Calculated properties

compound & space group & system & theory & remark & result \\
\hline
CaF$_{6}$GaIn & P312 & Mg$_{In}$, x_Mg = 25% & r2SCAN & - & total spin moment per cell 0.999 μB \\
MnRh$_{2}$S$_{4}$ & I4$_{1}$/amd & Cu$_{Mn}$, 1 in every 4 substituted & r2SCAN & - & total spin moment per cell 4 μB; maximum site-projected spin moment 4.171 μB \\
RbK2Cu3As2 & R-3m & Sn substituting for As, 1 in 8 & PBEsol & doubtful & total spin moment per cell 0.405 μB; maximum site-projected spin moment 0.058 μB \\
CuPtF6 & P-1 & Sb substituting for Cu (site 1 of 2), 1 in 6 & r2SCAN & - & total spin moment per cell 4 μB; maximum site-projected spin moment 0.703 μB \\
Ba$_{3}$Cr$_{2}$S$_{6}$ & R$\bar{3}$c & Va$_{Ba}^{×}$, periodic cell with 44 atoms & r2SCAN & not the ground state & total spin moment per cell 22 μB; maximum site-projected spin moment 2.904 μB \\
Ga6AlAs5Sb2 & I-4m2 & neutral As vacancy (site 3 of 3), 28-atom cell & PBEsol & doubtful & total spin moment per cell 0.403 μB; maximum site-projected spin moment 0.043 μB \\
I$_{5}$K$_{3}$Na$_{2}$ & Immm & S$_{I}$ (next to 4 K and 2 Na), 1 in every 15 substituted & r2SCAN & - & total spin moment per cell 1 μB \\
CrBO4 & I-4 & neutral B interstitial, 30-atom cell & PBEsol & - & total spin moment per cell 8 μB; maximum site-projected spin moment 2.745 μB \\
NaNb$_{3}$O$_{8}$ & Pmmn & Zr$_{Nb}$ (4-fold site), 1 in every 12 substituted & PBEsol & - & total spin moment per cell 1 μB; maximum site-projected spin moment 0.233 μB \\
In4Al3P3As4 & Cm & Ge substituting for Al (site 2 of 3), 1 in 9 & r2SCAN & doubtful & total spin moment per cell 0.333 μB; maximum site-projected spin moment 0.049 μB \\
Br$_{2}$CoO$_{2}$Sr$_{2}$ & I4/mmm & P$_{O}$, 1 in every 10 substituted & HISS & - & total spin moment per cell 14 μB; maximum site-projected spin moment 2.641 μB \\
SnS2 & I41/amd & Re substituting for Sn, 1 in 8 & r2SCAN & - & total spin moment per cell 3 μB; maximum site-projected spin moment 1.826 μB \\